Simulation summary

Within r2SCAN+rVV10, the (101) In3SbS6 surface (P2_1/m) (terminated by half a plane of Sb, with 3 S beneath) is found to have a γ_surf of 0.28 J/m².
The (11-2) surface of La6P2Se3S (C2/m) (ending in La6P2Se3S over La6P2Se3S) was studied in r2SCAN+rVV10, where its γ_surf equals 0.80 J/m².
Within r²SCAN, the (110) surface of Sr2Ir (Fm-3m) (ending in Sr2Ir over Sr2Ir) is found to have a γ_surf of 0.70 J/m².
Within r2SCAN+rVV10, the (0001) Y3As2Te surface (P-3m1) (terminated by half a plane of Te, with Y beneath) is found to have a γ_surf of 1.19 J/m².
Within r²SCAN, the (100) KEuPdO3 surface (C2/m) (O-terminated, with EuO beneath) is found to have a γ_surf of 0.65 J/m².
the (20-1) Ba2MgB2S6 surface (C2/m) (S-terminated, with B beneath) was studied in r²SCAN, where its γ_surf equals 0.59 J/m².
The (0001) surface of Sc4N3 (R-3m) (ending in Sc over N) was studied in r²SCAN, where its γ_surf equals 1.69 J/m².
the (0001) BaAl2Sb2O7 surface (R32) (terminated by half a plane of Ba, with 3 O beneath) was studied in r²SCAN, where its γ_surf equals 0.65 J/m².
Within r2SCAN+rVV10, the (0001) La3TiBi5 surface (P6_3/mcm) (terminated by half a plane of TiBi2, with La3Bi3 beneath) is found to have a γ_surf of 0.97 J/m².
Within r²SCAN, the (0001) hexagonal iron monostannide surface (terminated by half a plane of Sn, with Fe3Sn beneath) is found to have a γ_surf of 1.04 J/m².
the (010) ordered HgTe0.75Se0.25 surface (Pmn2_1) (Hg-terminated, with HgTeSe beneath) was studied in r2SCAN+rVV10, where its γ_surf equals 0.23 J/m².
Within r2SCAN+rVV10, the (010) surface of AuAlSe2 (Ibam) (ending in Se over AuAl) is found to have a γ_surf of 0.19 J/m².
the (10-12) strontium hexaluminate surface (P6_3/mmc) (terminated by half a plane of Al, with AlO beneath) was studied in r²SCAN, where its γ_surf equals 2.44 J/m².
Within r²SCAN, the (001) facet of Zr-umbite (K2ZrSi3O9·H2O) (H-terminated, with H, O, half a plane of O, Si, half a plane of O, KO and KO beneath) is found to have a γ_surf of 0.74 J/m².
Within r²SCAN, the (010) CuIrO4 surface (Cmmm) (O-terminated, with CuIrO2 beneath) is found to have a γ_surf of 0.62 J/m².
the (01-12) BaCa6O(PO4)4 surface (R-3m) (terminated by half a plane of BaO, with 2 O beneath) was studied in r²SCAN, where its γ_surf equals 0.86 J/m².
the (101) MgBeTe2 surface (I-42d) (terminated by half a plane of Te, with Be beneath) was studied in r2SCAN+rVV10, where its γ_surf equals 0.78 J/m².
Within r²SCAN, the (101) Cu2CdSiSe2S2 surface (C2) (Cu2CdSiSe2S2-terminated, with Cu2CdSiSe2S2 beneath) is found to have a γ_surf of 0.48 J/m².
the (130) Zr4GeN2 surface (Cmcm) (Ge-terminated, with Zr beneath) was studied in r²SCAN, where its γ_surf equals 1.51 J/m².
Within r2SCAN+rVV10, the (011) monoclinic cesium trichlorostannate surface (P2_1/c) (Cl-terminated, with Sn, Cl and Sn beneath) is found to have a γ_surf of 0.23 J/m².
Within r2SCAN+rVV10, the (10-3) surface of C9H4FeN2O4 (P21/c) (ending in O (out of ON) over H, C (out of FeC2ON), half a plane of C4O2H2, FeCON (out of FeC2ON), C2OH, ON, C6H2, N (out of ON) and C2OH) is found to have a γ_surf of 0.33 J/m².
the (110) alpha-barium pentafluoroaluminate surface (terminated by half a plane of F, with F beneath) was studied in r²SCAN, where its γ_surf equals 0.41 J/m².
the (20-1) TiTa5C4 surface (C2/m) (terminated by half a plane of Ta, with 2 C beneath) was studied in r²SCAN, where its γ_surf equals 3.45 J/m².
The (001) surface of PdGeSe4 (P2/m) (ending in 2 Se over PdGe) was studied in r2SCAN+rVV10, where its γ_surf equals 0.17 J/m².